DFT results

Task: estimate the WC result for Y2AlSi2 (space group C2/m).
Answer: density of states within about 0.4 eV of the Fermi level 0.480 states/eV per atom

Q: What does SG4 give for Nb2 Ni1 (space group C2/m)?
A: The density of states within about 0.4 eV of the Fermi level is 0.844 states/eV per atom.

Task: estimate the r2SCAN result for Fe1 Si1 Sn1 (space group I4/mmm).
Answer: density of states within about 0.4 eV of the Fermi level 0.431 states/eV per atom, spin polarisation near the Fermi level -16.40 %, highest zone-centre vibration of the computed cell 419.7 cm⁻¹, largest spin moment on one atom 1.377 μB and energy of mixing from FeSi2 and FeSn2 in the P4/mmm structure 106.2 meV/atom

Q: What does WC give for Mg2 Pt1 (space group Fm-3m) (remark: doubtful)?
A: The density of states within about 0.4 eV of the Fermi level is 0.319 states/eV per atom.

Q: What does r2SCAN+SOC give for TaNb2C2 (space group P4/mbm)?
A: The density of states within about 0.4 eV of the Fermi level is 0.414 states/eV per atom and the energy of mixing from Nb3C2 and Ta3C2 in the P4/mbm structure is -9.049 meV/atom.

Q: What does HSE06 give for HfV2Rh9 (space group P-3m1)?
A: The density of states within about 0.4 eV of the Fermi level is 0.428 states/eV per atom.

Task: estimate the HSE06 result for Bi5 Se12 Ti2 (space group C2/m).
Answer: density of states within about 0.4 eV of the Fermi level 0.308 states/eV per atom

Task: estimate the r2SCAN result for ordered Si1.5Ge0.5C (space group Cm).
Answer: density of states within about 0.4 eV of the Fermi level 0.137 states/eV per atom and highest zone-centre vibration of the computed cell 853.2 cm⁻¹

Task: estimate the PBEsol result for SrZnInGa2 (space group C2).
Answer: density of states within about 0.4 eV of the Fermi level 0.306 states/eV per atom

Q: What does revTPSS give for ordered Ge0.5Si4.5C (space group Pmm2) (+1.6% uniaxial strain along [100])?
A: The density of states within about 0.4 eV of the Fermi level is 0.059 states/eV per atom.

Task: estimate the r2SCAN result for WSi2 (space group Fddd).
Answer: density of states within about 0.4 eV of the Fermi level 0.277 states/eV per atom and highest zone-centre vibration of the computed cell 434.5 cm⁻¹

Q: What does r2SCAN give for Al6 Nb1 Ti4 W1 (space group C2/m)?
A: The density of states within about 0.4 eV of the Fermi level is 0.632 states/eV per atom.

Q: What does PBEsol give for titanium ditelluride (space group Fd-3m)?
A: The density of states within about 0.4 eV of the Fermi level is 0.526 states/eV per atom, the shear modulus (Hill average) is 17.73 GPa, the Young's modulus (Hill average) is 46.84 GPa, the elastic constant C11 is 63.07 GPa, the elastic constant C12 is 33.78 GPa and the elastic constant C44 is 20.15 GPa.

Task: estimate the MS0 result for ordered AuIn0.5Ga0.5O2 (space group P-6m2).
Answer: density of states within about 0.4 eV of the Fermi level 0.163 states/eV per atom

Q: What does vdW-DF-C09 give for ordered Zr0.5Ti0.5 (space group P-6m2) (1 + 1 superlattice)?
A: The density of states within about 0.4 eV of the Fermi level is 1.269 states/eV per atom.

Q: What does LDA give for Mo1 Si1 Ti1 (space group Ima2)?
A: The density of states within about 0.4 eV of the Fermi level is 0.773 states/eV per atom, the energy of mixing from Ti2Si and Mo2Si in the I4/mcm structure is -60.19 meV/atom and the highest zone-centre vibration of the computed cell is 475.9 cm⁻¹.

Task: estimate the PBEsol result for SbGaAlAs3 (space group C2221).
Answer: density of states within about 0.4 eV of the Fermi level 0.303 states/eV per atom

Q: What does WC give for Fe1 Nb3 Ti2 (space group R-3m)?
A: The density of states within about 0.4 eV of the Fermi level is 0.933 states/eV per atom.

Task: estimate the LDA result for Ni1 P4 Pt3 Ru4 (space group P-43m) (remark: doubtful).
Answer: density of states within about 0.4 eV of the Fermi level 0.524 states/eV per atom

Q: What does optB88-vdW give for Ir1 Pd1 Sc2 (space group Cmmm)?
A: The density of states within about 0.4 eV of the Fermi level is 0.601 states/eV per atom.

Task: estimate the r2SCAN result for CoTeO (space group P4/nmm).
Answer: density of states within about 0.4 eV of the Fermi level 0.436 states/eV per atom, spin polarisation near the Fermi level -21.83 % and largest spin moment on one atom 2.455 μB

Q: What does PBEsol give for As2 P1 S3 Sc6 (space group C2/m)?
A: The density of states within about 0.4 eV of the Fermi level is 0.383 states/eV per atom.

Task: estimate the PBEsol result for HfZr3Pd6Ag2 (space group I4mm).
Answer: density of states within about 0.4 eV of the Fermi level 0.443 states/eV per atom, highest zone-centre vibration of the computed cell 206.7 cm⁻¹ and energy of mixing from Hf2Pd3Ag and Zr2Pd3Ag in the P4mm structure -0.745 meV/atom

Q: What does BEEF-vdW give for Al1 C2 W2 Zr1 (space group P63/mmc) (on the lattice of ZrTa2AlC2)?
A: The density of states within about 0.4 eV of the Fermi level is 0.521 states/eV per atom.